monoclinic ZrO2 (P21/c), Cl on O's site next to N on O's site, charge -1, spin 1/2, on the O site with 4 Zr at a mean 2.21 Å and the O site with 3 Zr at a mean 2.09 Å, about C1 symmetry, nucleus: Zr with 7 O at 2.04 to 2.31 Å, 3.27 Å from the atom with the most spin | r²SCAN on HSE06 geometries (remark: hardly checked against measurements for such a metal; much of the isotropic part may be the PAW potential's error; the isotropic part is numerically unsure by about 3 MHz; the orbital term is left out, and may be large; the isotropic part lacks core polarization; in a test radical the isotropic part was over 25% off the all-electron value) | isotropic hyperfine parameter a for zirconium-91: 4.99 MHz